Simulation summary

r²SCAN+rVV10 run on free-standing (110) slab of polar orthorhombic (Pca21) Hf0.5Zr0.5O2 with 3 cation layers, polarization along the c axis, alternating Hf/Zr layers, bare surfaces (remark: not checked against measurements; it may have no barrier to the lower form; only metastable) finished: mean bond length of O bound to 2 cations (at the face with the higher vacuum level) = 2.01 Å, mean Bader charge of O bound to 2 cations (at the face with the higher vacuum level) = -1.27 e, mean bond length of O bound to 3 cations (at the face with the higher vacuum level) = 2.18 Å, mean Bader charge of O bound to 3 cations (at the face with the higher vacuum level) = -1.33 e